First-principles data

Compound & Symmetry & Theory & Mean distance from the Rb site to its first shell of neighbours [Å] \\
\hline
Rb$_{2}$TlGaSe$_{6}$ & Cm & GGA-PBEsol & 3.726 \\
Rb$_{3}$GaP$_{2}$O$_{8}$ & C2/m & r²SCAN & 2.948 \\